Simulation summary

With rev-vdW-DF2, we obtain for Ru(cod)(CO)3 adsorbed on Ru(0001) precovered with 7.5 O per nm² (1.59 nm² cell, cod: 1,5-cyclooctadiene) (remark: a ligand is bound by another atom than usual) a maximum C-O bond length within the adsorbate of 1.25 Å.